Simulation summary

Task: estimate the LAK on r2SCAN geometries result for a Ga atom (bonded to 5 O; 3.23 Å from the defect) at interstitial H (charge +1; as a hydroxyl; nearest metals Ga at 2.4 Å, Ga at 2.5 Å, Ga at 3.0 Å, Ga at 3.1 Å and Ga at 3.2 Å) in a-Ga2O3 (remark: such values missed their lab check; a learned potential made the glass).
Answer: ⁷¹Ga quadrupole coupling C_Q (eQV_zz/h) -8.0 MHz

Task: estimate the r2SCAN result for a Ga atom (bonded to 5 O; to 4 O without the defect; 3.35 Å from the defect) at interstitial H (charge -1; as H on metal; nearest metals Ga at 1.6 Å, Zn at 1.8 Å, Zn at 3.0 Å, Ga at 3.4 Å and Ga at 3.4 Å) in a-GaZnO (Ga:Zn = 2:1) (remark: such values missed their lab check; a learned potential made the glass; usually not the lowest form at this charge).
Answer: ⁷¹Ga quadrupole coupling C_Q (eQV_zz/h) 12.0 MHz and quadrupolar asymmetry 0.15

Task: estimate the LAK on r2SCAN geometries result for a Ga atom (bonded to 5 O; 3.79 Å from the defect) at interstitial H (charge -1; as a hydroxyl; nearest metals Ga at 2.4 Å, Ga at 2.5 Å, Zn at 2.8 Å, Ga at 2.9 Å and Ga at 3.0 Å) in a-GaZnO (Ga:Zn = 5:1) (remark: such values missed their lab check; a learned potential made the glass; metals trap two of the electrons; includes a lasting rearrangement of the glass).
Answer: ⁷¹Ga quadrupole coupling C_Q (eQV_zz/h) 18.7 MHz

Task: estimate the r2SCAN result for a Ga atom (neighbours O at 1.84, 1.90, 1.96 and 1.96 Å; H at 1.70 Å; nearest metal Ga at 3.20 Å; 1.7 Å from the defect) at interstitial H (charge -1; as H on metal; nearest metals Ga at 1.7 Å, Ga at 1.8 Å, Ga at 2.7 Å, Ga at 2.9 Å and Zn at 3.2 Å) in amorphous In-Ga-Zn oxide (In:Ga:Zn = 1:4:1) (remark: such values missed their lab check; a learned potential made the glass; usually not the lowest form at this charge).
Answer: ⁷¹Ga quadrupole coupling C_Q (eQV_zz/h) 15.3 MHz and quadrupolar asymmetry 0.44

Q: What does HSE06 on r2SCAN geometries give for a Ga atom (bonded to 5 O at 1.85 to 2.06 Å) (the lower in coupling of 2 such) in a-InGaO (In:Ga = 1:2) (sample 5, generated by quenching, no defect introduced) (remark: such values missed their lab check; a learned potential made the glass)?
A: The ⁷¹Ga quadrupole coupling C_Q (eQV_zz/h) is -22.0 MHz.